Simulation summary

Compound & Symmetry & Case & Functional & Remark & Formation energy E$_f$ [eV] \\
\hline
Co$_3$Ag$_2$Al$_3$ & C2 & neutral antisite Al on the Ag sublattice (Al$_\text{Ag}$) (next to 2 Ag, 5 Al and 5 Co), 32-atom supercell, elemental reference states & DFT (PBEsol) & - & -0.98 \\
NaYCoWO$_6$ & P2$_1$ & neutral Y vacancy (V$_\text{Y}$), 40-atom supercell, elemental reference states & hybrid DFT (HSE06) & doubtful: it includes the strain energy of another functional's geometry & 11.37 \\
Sc$_6$InS$_4$ & P2$_1$/m & neutral antisite In on the S sublattice (In$_\text{S}$) (site 2 of 2), 44-atom supercell, elemental reference states & hybrid DFT (HSE06) & doubtful: it includes the strain energy of another functional's geometry & 4.33 \\
HgZn$_4$S$_2$Te$_3$ & R3m & neutral S vacancy (V$_\text{S}$) (site 2 of 2), 40-atom supercell, elemental reference states & r2SCAN+D4 & - & 4.03 \\
CaAgZn4 & F-43m & neutral Ca-on-Ag antisite, 24-atom cell, from the pure elements & hybrid DFT (HSE06) & doubtful: it includes the strain energy of another functional's geometry & 0.01 \\
Sc$_7$Ga$_3$N$_2$ & Cmmm & neutral antisite Ga on the N sublattice (Ga$_\text{N}$), 24-atom supercell, elemental reference states & hybrid DFT (HSE06) & doubtful: it includes the strain energy of another functional's geometry & 6.40 \\
InGa$_7$PSb$_7$ & Cm & neutral Ga vacancy (V$_\text{Ga}$) (site 7 of 7), 32-atom supercell, elemental reference states & DFT (PBEsol) & doubtful: it relaxed to a cell whose proportions differ from the given one's by over 8% & 1.81 \\
Hf2CoAl3 & P63/mmc & neutral Hf vacancy, 36-atom cell, from the pure elements & DFT (PBEsol) & - & 2.68 \\
CaPd$_6$Cu$_6$ & C2/m & neutral Pd vacancy (V$_\text{Pd}$) (site 1 of 3), 26-atom supercell, elemental reference states & r2SCAN+SOC & doubtful: it includes the strain energy of another functional's geometry & 1.38 \\
YRhPt$_2$ & P4/mmm & neutral Y vacancy (V$_\text{Y}$), 32-atom supercell, elemental reference states & PET-OMAD-S (machine-learned potential) & - & 5.09 \\
CaMg$_2$Zn$_9$ & C2/m & neutral antisite Ca on the Mg sublattice (Ca$_\text{Mg}$), 36-atom supercell, elemental reference states & DFT (r2SCAN) & - & -0.26 \\
HfPtSe$_2$Te$_2$ & P$\bar{3}$m1 & neutral Hf vacancy (V$_\text{Hf}$), 24-atom supercell, elemental reference states & rVV10 & - & 3.60 \\